Calculated properties

a parallel bilayer of BN sliding from Ab Bc to Ab Ca stacking, under a vertical pressure of 1 GPa, sites lettered from the bottom, anions in capitals; r2SCAN+rVV10 (remark: not checked against measurements); energy of a shear domain wall (Frenkel-Kontorova model) 0.852 eV/nm; energy of a tensile domain wall (Frenkel-Kontorova model) 1.357 eV/nm; width of a tensile domain wall (Frenkel-Kontorova model) 9.60 nm
a parallel bilayer of InSe sliding from AbbA BccB to AbbA CaaC stacking, at +1% biaxial strain, sites lettered from the bottom, anions in capitals; DFT-LDA (remark: not checked against measurements); energy of a shear domain wall (Frenkel-Kontorova model) 0.707 eV/nm; energy of a tensile domain wall (Frenkel-Kontorova model) 1.167 eV/nm; width of a tensile domain wall (Frenkel-Kontorova model) 5.18 nm
stack of two identically oriented MoS₂ monolayers gliding from the AbA BcB to the AbA CaC arrangement, biaxial strain of -1%, stacking sequence read from the bottom up, capital letters denote anions; r2SCAN+rVV10 (remark: not checked against measurements); energy of a shear domain wall (Frenkel-Kontorova model) 0.934 eV/nm; energy of a tensile domain wall (Frenkel-Kontorova model) 1.521 eV/nm; width of a tensile domain wall (Frenkel-Kontorova model) 6.99 nm
bilayer of α-In2Se3-type Ga2S3 (fourfold side up) on α-In2Se3-type Ga2S3 (fourfold side down) sliding from AbBcA BaCcB to AbBcA CbAaC stacking, site order: bottom to top, uppercase = anion; r2SCAN+rVV10 (remark: not checked against measurements); energy of a shear domain wall (Frenkel-Kontorova model) 0.684 eV/nm; energy of a tensile domain wall (Frenkel-Kontorova model) 1.298 eV/nm; width of a tensile domain wall (Frenkel-Kontorova model) 7.33 nm
antiparallel PtS₂ bilayer undergoing an interlayer translation from the AbC AcB to the AbC BaC registry, biaxial strain of +2%, stacking sequence read from the bottom up, capital letters denote anions; optB86b-vdW (remark: not checked against measurements; sensitive to the choice of valence shells); energy of a shear domain wall (Frenkel-Kontorova model) 0.961 eV/nm; energy of a tensile domain wall (Frenkel-Kontorova model) 1.545 eV/nm; width of a tensile domain wall (Frenkel-Kontorova model) 4.83 nm
antiparallel HfSe₂ bilayer undergoing an interlayer translation from the AbC AcB to the AbC BaC registry, biaxial strain of +4%, stacking sequence read from the bottom up, capital letters denote anions; DFT-LDA (remark: not checked against measurements); energy of a shear domain wall (Frenkel-Kontorova model) 0.608 eV/nm; energy of a tensile domain wall (Frenkel-Kontorova model) 0.905 eV/nm; width of a tensile domain wall (Frenkel-Kontorova model) 6.61 nm
a parallel bilayer of GaSe sliding from AbbA BccB to AbbA CaaC stacking, sites lettered from the bottom, anions in capitals; optB86b-vdW (remark: not checked against measurements; sensitive to the choice of valence shells); energy of a shear domain wall (Frenkel-Kontorova model) 0.671 eV/nm; energy of a tensile domain wall (Frenkel-Kontorova model) 1.079 eV/nm; width of a tensile domain wall (Frenkel-Kontorova model) 6.76 nm
parallel-aligned bilayer H-MoTe₂ during the sliding transition from AbA-BcB to AbA-CaC, biaxial strain of -2%, stacking sequence read from the bottom up, capital letters denote anions; optB86b-vdW (remark: not checked against measurements; sensitive to the choice of valence shells); energy of a shear domain wall (Frenkel-Kontorova model) 0.940 eV/nm; energy of a tensile domain wall (Frenkel-Kontorova model) 1.493 eV/nm; width of a tensile domain wall (Frenkel-Kontorova model) 5.82 nm
stack of two identically oriented WS₂ monolayers gliding from the AbA BcB to the AbA CaC arrangement, biaxial strain of +4%, stacking sequence read from the bottom up, capital letters denote anions; rev-vdW-DF2 (remark: not checked against measurements; sensitive to the choice of valence shells); energy of a shear domain wall (Frenkel-Kontorova model) 0.917 eV/nm; energy of a tensile domain wall (Frenkel-Kontorova model) 1.463 eV/nm; width of a tensile domain wall (Frenkel-Kontorova model) 5.79 nm
an antiparallel bilayer of ZrSe2 sliding from AbC AcB to AbC BaC stacking, at -2% biaxial strain, sites lettered from the bottom, anions in capitals; r2SCAN+rVV10 (remark: not checked against measurements); energy of a shear domain wall (Frenkel-Kontorova model) 0.650 eV/nm; energy of a tensile domain wall (Frenkel-Kontorova model) 1.042 eV/nm; width of a tensile domain wall (Frenkel-Kontorova model) 7.45 nm
stack of two identically oriented WSe₂ monolayers gliding from the AbA BcB to the AbA CaC arrangement, site order: bottom to top, uppercase = anion; DFT-LDA (remark: not checked against measurements); energy of a shear domain wall (Frenkel-Kontorova model) 1.058 eV/nm; energy of a tensile domain wall (Frenkel-Kontorova model) 1.648 eV/nm; width of a tensile domain wall (Frenkel-Kontorova model) 6.02 nm
a parallel bilayer of MoSe2 sliding from AbA BcB to AbA CaC stacking, under a vertical pressure of 4 GPa, sites lettered from the bottom, anions in capitals; r2SCAN+rVV10 (remark: not checked against measurements); energy of a shear domain wall (Frenkel-Kontorova model) 1.381 eV/nm; energy of a tensile domain wall (Frenkel-Kontorova model) 2.228 eV/nm; width of a tensile domain wall (Frenkel-Kontorova model) 4.08 nm
bilayer α-In₂Se₃ (tetrahedral sides facing each other) sliding from AcBbA BcCaB to AcBbA CaAbC stacking, biaxial strain of -2%, stacking sequence read from the bottom up, capital letters denote anions; optB86b-vdW (remark: not checked against measurements; a layer's own planes slip at some shifts, so it may keep its form only by symmetry; sensitive to the choice of valence shells); energy of a shear domain wall (Frenkel-Kontorova model) 0.597 eV/nm; energy of a tensile domain wall (Frenkel-Kontorova model) 1.132 eV/nm; width of a tensile domain wall (Frenkel-Kontorova model) 6.76 nm
antiparallel SnSe₂ bilayer undergoing an interlayer translation from the AbC AcB to the AbC BaC registry, 8 GPa pressure applied perpendicular to the layers, first letter is the lowest site, anion sites in capitals; optB86b-vdW (remark: not checked against measurements; sensitive to the choice of valence shells); energy of a shear domain wall (Frenkel-Kontorova model) 1.534 eV/nm; energy of a tensile domain wall (Frenkel-Kontorova model) 2.486 eV/nm; width of a tensile domain wall (Frenkel-Kontorova model) 2.47 nm
an antiparallel bilayer of PtSe2 sliding from AbC AcB to AbC BaC stacking, under a vertical pressure of 8 GPa, sites lettered from the bottom, anions in capitals; r2SCAN+rVV10 (remark: not checked against measurements); energy of a shear domain wall (Frenkel-Kontorova model) 1.655 eV/nm; energy of a tensile domain wall (Frenkel-Kontorova model) 2.758 eV/nm; width of a tensile domain wall (Frenkel-Kontorova model) 2.76 nm